{"compound": "V₆IrGa", "space_group": "Pm3̄", "system": "neutral vanadium antisite on the iridium site, 32-atom cell", "method": "DFT-HSE06", "DOS near EF (about ±0.4 eV) [states/eV per atom]": 0.642}
{"compound": "HfTiNi₈", "space_group": "P4/m", "method": "DFT-PBEsol", "mean atomic volume [A^3/atom]": 11.7}
{"compound": "YScCS", "space_group": "R3m", "method": "r²SCAN+D3(BJ)-ATM", "formation energy from the elements [eV/atom]": -1.62}
{"compound": "Hf₅ZrAl₂C₂", "space_group": "Amm2", "method": "DFT-HSE06", "remark": "doubtful: it includes the strain energy of another functional's geometry", "formation energy from the elements [eV/atom]": -0.70}
{"compound": "HfSn₂S₆", "space_group": "P3̄1m", "system": "free-standing 2D crystal, 1 layer", "method": "r²SCAN+D3(BJ)", "formation energy from the elements [eV/atom]": -0.89}
{"compound": "Sc₂NiAl₄Ge₂", "space_group": "I4/mmm", "method": "DFT (LDA)", "DOS near EF (about ±0.2 eV) [states/eV per atom]": 0.356}
{"compound": "Fe5Ni6Ge", "system": "(001) film, about 10 Å thick (on the ordered crystal's own axes), with Mn for the outermost Fe", "method": "DFT-HSE06", "calculated band gap [eV]": 0.00}
{"compound": "YZr4Ru5", "space_group": "P4/mmm", "system": "(101) surface, 9.6 Å film", "method": "DFT (LDA)", "remark": "doubtful: it includes the strain energy of another functional's geometry", "γ_surf [J/m^2]": 2.83}